DFT results

The (11-20) face of InBNP in R3m, #160 (slab thickness = 5.1 Å) was studied in PBE, where its work function equals 4.93 eV.